Calculated properties

| Compound | Symmetry | Theory | Result |
|---|---|---|---|
| Pb3FeF9·H2O | #2 | r2SCAN+U | gap slope with pressure -62.5 meV/GPa; calculated gap slope with log volume 3.18 eV; calculated least direct gap slope with log volume 3.07 eV; log moment slope with log volume 0.01; hydrostatic bulk modulus 50.8 GPa |
| Pb(BF4)Br | #12 | r2SCAN+rVV10 shifted to the HSE06 gap | refractive index at long wavelengths 1.72; electronic permittivity 2.96; refractive index at 589 nm 1.76; birefringence at long wavelengths 0.208; birefringence at 589 nm 0.235; Abbe number 29 |